GGA-PBE predicts that ordered Cs₀.₅K₀.₅I (R-3m, No. 166) (at 2 gigapascals) has a B0 of 19 GPa.

LDA gives ordered Si₀.₅Ge₀.₅ (Imm2, No. 44) a B0 of 85 GPa.

GGA-PBEsol predicts that YCu₂Er (Fm-3m, No. 225) has a B0 of 72 GPa.

GGA-PBEsol predicts that SnSiGe2 (Pmm2) has a B0 of 64 GPa.

PET-OMat-S (machine-learned potential) gives In2YAlN4 (Cm) a B0 of 126 GPa.

PET-OMat-S (machine-learned potential) predicts that Ta₄CrC₅ (R-3m, No. 166) has a B0 of 278 GPa.

PBEsol+U predicts that TiGeO₄ (Cmmm, No. 65) has a B0 of 229 GPa.

LDA predicts that hexagonal close-packed Ti has a B0 of 128 GPa. Experimentally, it has a bulk modulus of 107.7 GPa (293 K).

PET-OMat-S (machine-learned potential) predicts that Co₆Ge₂Si (P-6, No. 174) has a B0 of 181 GPa.

GGA-PBE gives ordered MnSe₀.₅Te₀.₅ (P-4m2, No. 115) (remark: not the ground state) a B0 of 45 GPa.

MACE-MPA-0 (machine-learned potential) gives RuCo₃ (Pm-3m, No. 221) a B0 of 207 GPa.

GGA-PBEsol gives SnGe11 (P3m1) a B0 of 64 GPa.

MACE-MPA-0 (machine-learned potential) gives Co₃Cu₃Sn₂ (Pmm2, No. 25) a B0 of 134 GPa.

GGA-PBEsol predicts that RbBiTe₂ (P6₃/mmc, No. 194) has a B0 of 27 GPa.

PET-OMat-S (machine-learned potential) gives NbWSi (P-62m) a B0 of 222 GPa.

GGA-PBEsol predicts that ordered Ga₁.₅Al₀.₅NP (P3m1, No. 156) has a B0 of 115 GPa.